DFT results

Formula & Space group & Case & Functional & Bader atomic charge at a single Zn site (distance to defect centre: 3.6 Å) [e] & Mean QTAIM charge q(Zn) of 5 atoms 4.3 Å from the centre of the defect [e] \\
\hline
wurtzite ZnO & P63mc & Ga on Zn's site next to Na on Zn's site, charge 0 & r2SCAN meta-GGA & 1.27 & 1.27 \\